First-principles data

Pb(OH)2·H2O [P21] by r2SCAN+rVV10 -> computed energy band gap 3.63 eV